First-principles data

Formula & System & Method & Remark & ¹⁷O QCC (C_Q) [MHz] \\
\hline
amorphous InGaZnO4 & O atom (bonded to 3 Ga; 3.67 Å from the defect) at an O vacancy holding one H (charge -1; as H on metal; the missing O was bonded to 1 In, 2 Ga and 1 Zn; nearest metals Ga at 1.8 Å, Ga at 2.1 Å, In at 2.3 Å, Zn at 2.4 Å and In at 3.7 Å) & HSE06 on r2SCAN geometries & such values missed their lab check; a learned potential made the glass; metals trap two of the electrons, and in HSE06 such forms are almost never as stable as charge +1 & 5.23 \\